Simulation summary

According to PBEsol, ErAu5 [F-43m] has an atomic volume of 19.0 A^3/atom. According to WC, PtAg3 [Pm-3m] (+2% uniaxial strain along [001], other dimensions held) (remark: without LO-TO splitting) has a highest Γ-point phonon frequency of 189 cm-1. According to PBEsol, AgAl2S3I [Cm] (remark: without LO-TO splitting) has a highest Γ-point phonon frequency of 454 cm-1. At the r2SCAN level, Nb4Rh4SbP3 [P-43m] (remark: without LO-TO splitting) shows a highest Γ-point phonon frequency of 289 cm-1. According to r2SCAN, Sc2TiN3 [Immm] has a D(E) averaged from about 0.2 eV below to about 0.2 eV above EF of 0.238 states/eV per atom. At the vdW-DF2 level, LiCuS [P63/mmc] shows an atomic volume of 16.6 A^3/atom. At the PBEsol level, WIrTiAl [F-43m] shows an elastic stiffness c12 of 202.3 GPa, an elastic stiffness c44 of 115.9 GPa, a maximum local spin moment of 0.300 μ_B, a polycrystalline Poisson's ratio ν (Hill average) of 0.357, a longitudinal sound speed in the polycrystalline material of 5.031 km/s and a S-wave velocity of the polycrystalline material of 2.374 km/s. At the PBEsol level, AcLaTl2SeS3 [Pm] shows a ΔHf of -1.47 eV atom⁻¹.